Computed values

Compound & Case & Method & Remark & Result \\
\hline
the gas-phase dissociation GaMe2Cl → GaMeCl + CH3 & - & r²SCAN-D4//ωB97X-D3(BJ) & not checked against measurements & dissociation energy at 0 K 2.94 eV \\
gaseous BCl(NEtMe)⁺ & singlet, cation of: chloro(ethylmethylamido)boron & ωB97X-D3(BJ) & - & boron–chlorine distance 1.636 Å; boron–nitrogen distance 1.320 Å; θ_Cl-B-N 178 deg \\
OH-terminated amorphous SiO2 (4.1 OH nm⁻²) & Si atom (in Cl5Si2; bonded to 2 Cl and Si, and to O of the surface) of the adsorbed product of the step O-H* + Si2Cl6 → O-Si(SiCl3)Cl2* + HCl (SiCl3 = trichlorosilyl), surface coverage 0.69 nm⁻² & HSE06 ΔSCF on r²SCAN+rVV10 geometries & not checked against measurements; one small patch, and a learned potential made the glass; the surface is metastable, as it has a lower form; the product may have lower forms & Si 2p3/2 core-level shift (CLS) from the line of Si with bonds to 3 Cl and to Si in gas-phase Si2Cl6 -0.62 eV \\
wurtzite zinc oxide & Ni at the Zn position (Ni_Zn), charge +1, spin 3/2, about C3v symmetry, nucleus: Ni with 4 O at 1.86 to 1.87 Å, part of the defect and with the most spin & r²SCAN on HSE06 geometries & transition-metal guests' couplings missed their lab check; much of the isotropic part may be the PAW potential's error; the orbital term is left out, and may be large & isotropic ⁶¹Ni hyperfine interaction 60.3 MHz \\
[Ti(NH2O)(OH)(H2O)4]2+ (solvent: water) & distorted pentagonal bipyramidal, singlet, ligand bound by 1 O on N and 1 amine N; ligand, in any protonation state: hydroxylamine & ωB97M-V/SMD//B3LYP-D4 with no outer waters & - & IAO charge on Ti 1.46 e; NH2O ligand charge (IAO) -0.05 e; average intrinsic atomic orbital (IAO) charge per coordinated water molecule 0.21 e; q_IAO(OH ligand) -0.26 e; IAO charge on the most positive H 0.448 e \\
single Co-for-Ta substitution in the uppermost atomic plane of Ta(110) & - & r²SCAN+rVV10 on rescaled rev-vdW-DF2 geometries & the same calculation in rev-vdW-DF2 missed its lab check on pure metals; a lower magnetic state may have been missed & substitution energy relative to bulk Ta and ferromagnetic bulk Co 0.01 eV \\
amorphous Al2O3 surface with an OH density of 7.2 nm⁻² & reaction O-[C6H15Si]* + MoCl5 → O-MoCl4* + [C6H15Si]Cl at a full inhibitor layer of butyl(dimethylamino)dimethylsilane (bound by SiMe2(nBu)(NMe2) + H* → SiC6H15* + C2H7N; 2.7 per nm²), less one molecule per cell,, 1.11 nm² surface unit cell & rev-vdW-DF2//r²SCAN+rVV10 & not checked against measurements; from a constrained structure, not a true saddle; one patch of a glass that a learned potential made; the reference layer relaxed to a lower form; the slab has a lower form; the true top may be higher & TS energy relative to separated reactants 0.97 eV; ETS − EIS, with the adsorbed state as initial state (IS) 1.95 eV \\
InGaZnO4 in the amorphous state & reaction In-O + H2O → In-OH + H-O of one molecule with one In-O bond, at one 2.1 Å bond picked for a low product, with the attacked In bonded to 5 O, and the leaving O to 2 In and 2 Zn at angles of 101°, 119° and 128° to the bond & r²SCAN on r²SCAN+rVV10 geometries & the same calculation in r2SCAN+rVV10 missed its lab check on reaction energies; a learned potential made the glass; other bonds change too; the search is unsure in glasses with a metal; the molecule falls apart with no barrier; the attacked bond doesn't fully break & reaction energy relative to the gas-phase molecule and the pristine glass (negative = exothermic) -0.51 eV \\